Simulation summary

formula	space group	system	method	remark	surface energy γ [J/m^2]
LaYRhCu intermetallic	F$\bar{4}$3m	(110) facet, 7.4 Å film	r²SCAN+SOC	-	0.99
VMo$_{2}$ intermetallic	C2/m	(001) facet, 13.1 Å film	GGA-PBEsol	-	3.08
MnAu$_{2}$Zn intermetallic	Fm$\bar{3}$m	(110) facet, 4.4 Å film	optPBE-vdW	doubtful: it includes the strain energy of another functional's geometry	0.97
Mg5La4Y	P4/mmm	(110) surface, 11.0 Å film	HSE06	doubtful: it includes the strain energy of another functional's geometry	0.86
Cd$_{2}$HgSSe$_{2}$	I$\bar{4}$m2	(100) facet, 8.5 Å film	LDA	doubtful: it includes the strain energy of another functional's geometry	0.39
WSb$_{2}$S	C2/m	(110) facet, 6.3 Å film	HSE06	doubtful: it includes the strain energy of another functional's geometry	0.90
Sr$_{3}$Mg$_{2}$Al$_{4}$ intermetallic	C2/m	(110) facet, 8.8 Å film	HSE06	doubtful: it includes the strain energy of another functional's geometry	0.52
W$_{5}$Ag$_{3}$ intermetallic	Immm	(100) facet, 8.3 Å film	TM	doubtful: it includes the strain energy of another functional's geometry	2.96
rubidium lithium tin fluoride RbLiSnF$_{6}$	P312	(11$\bar{2}$0) facet, 10.8 Å film	r²SCAN+SOC	doubtful: it includes the strain energy of another functional's geometry	0.76
BaIrRhCu	R3m	(11-20) surface, 8.7 Å film	BEEF-vdW	doubtful: it includes the strain energy of another functional's geometry	1.22
hafnium nickel silicide Hf$_{2}$NiSi$_{2}$	P4/mbm	(100) facet, 9.2 Å film	PET-OMat-S (machine-learned potential)	-	2.03
La$_{3}$Pt$_{2}$NiSn$_{3}$ intermetallic	P$\bar{6}$2m	(10$\bar{1}$0) facet, 13.1 Å film	PET-OMat-S (machine-learned potential)	-	0.89
PtAg intermetallic	Pmmn	(010) facet, 11.8 Å film	HSE06	doubtful: it includes the strain energy of another functional's geometry	1.03
calcium zinc oxide Ca$_{2}$ZnO$_{3}$	Immm	(010) facet, 14.0 Å film	r²SCAN+D3(BJ)-ATM	-	0.85
Nb$_{2}$PtGa$_{3}$ intermetallic	P6$_{3}$/mmc	(10$\bar{1}$0) facet, 8.9 Å film	HSE06	doubtful: it includes the strain energy of another functional's geometry	1.80
CaC2-type YC$_{2}$	-	(001) facet, 9.2 Å film	GGA-PBEsol	-	1.21
RbK₂NbO₄ (100)	I-42m	8.9 Å thick	HISS	doubtful: it includes the strain energy of another functional's geometry	0.50
Zr2Pd2AlSb	I-42d	(110) surface, 4.4 Å film	HISS+SOC	doubtful: it includes the strain energy of another functional's geometry	1.79
In$_{2}$Al intermetallic	Fddd	(010) facet, 9.7 Å film	vdW-DF	doubtful: it includes the strain energy of another functional's geometry	0.38
scandium hafnium palladium germanide Sc$_{2}$HfPd$_{3}$Ge$_{3}$	Amm2	(010) facet, 5.8 Å film	vdW-DF3-opt2	doubtful: it includes the strain energy of another functional's geometry	1.93
MgCu$_{2}$Zn$_{4}$ intermetallic	R$\bar{3}$m	(0001) facet, 12.4 Å film	r²SCAN+rVV10	-	1.40
VPd$_{3}$ intermetallic	P6$_{3}$/mmc	(0001) facet, 6.6 Å film	r²SCAN	-	1.64
Ga$_{4}$AlP$_{3}$As$_{2}$	R3m	(11$\bar{2}$0) facet, 7.8 Å film	GGA-PBEsol	-	0.80
lanthanum ruthenium silicide La$_{2}$RuSi	R3m	(11$\bar{2}$0) facet, 8.4 Å film	PET-MAD-S 1.6 (machine-learned potential)	-	0.99
Sc$_{2}$SbS	Pnma	(100) facet, 9.9 Å film	WC	doubtful: it includes the strain energy of another functional's geometry	1.43
platinum palladium silicide Pt$_{2}$PdSi$_{4}$	R$\bar{3}$m	(10$\bar{1}$1) facet, 9.9 Å film	HSE06	doubtful: it includes the strain energy of another functional's geometry	1.08
tantalum molybdenum carbide Ta$_{2}$Mo$_{2}$C$_{3}$	C2/m	(010) facet, 4.6 Å film	HSE06	doubtful: it includes the strain energy of another functional's geometry	3.30
zinc indium fluoride ZnInF$_{6}$	R$\bar{3}$	(11$\bar{2}$0) facet, 10.5 Å film	HSE06	doubtful: it includes the strain energy of another functional's geometry	0.36
strontium magnesium zinc germanide SrMgZn$_{2}$Ge$_{2}$	P$\bar{3}$m1	(11$\bar{2}$0) facet, 6.4 Å film	r²SCAN	-	0.83
Sc$_{3}$Cu intermetallic	Pnma	(010) facet, 8.7 Å film	r²SCAN+D3(BJ)-ATM	-	1.70
Sc$_{5}$Pt$_{4}$Ga intermetallic	P4/mmm	(110) facet, 4.6 Å film	r²SCAN	-	1.30
zirconium zinc antimonide Zr$_{6}$ZnSb$_{2}$	P$\bar{6}$2m	(10$\bar{1}$0) facet, 13.2 Å film	HSE06	doubtful: it includes the strain energy of another functional's geometry	1.77